Calculated properties

At the r2SCAN level, Sn7Fe8La21C12 (space group Fm-3m, #225) shows a Curie Weiss temperature of -477 K.

According to r2SCAN, FePbIO6 (space group P312, #149) has a Curie Weiss temperature of -51 K.

At the r²SCAN+U level, NiCrO4 (space group C2/m) (remark: Some of its fitted couplings may be false, so none of these values can be relied on) shows a Curie Weiss temperature of 27 K. In experiments on NiCrO4 (orthorhombic, Cmcm), the Curie-Weiss temperature is -105 K.

According to r2SCAN, lithium hexafluororhodate(IV) (Li2RhF6) (space group P4_2/mnm, #136) has a Curie Weiss temperature of -0.64 K.

At the r²SCAN+U level, CoSrF6 (space group C2/m, #12) shows a Curie Weiss temperature of -5.9 K.

At the r2SCAN level, MgCu2O4 (space group Fd-3m, #227) shows a Curie Weiss temperature of 293 K.

At the r2SCAN level, AgK3F7 (space group Cm, #8) shows a Curie Weiss temperature of 0.11 K.

According to r²SCAN+U, Fe3OF5 (space group Cmmm, #65) has a Curie Weiss temperature of -504 K.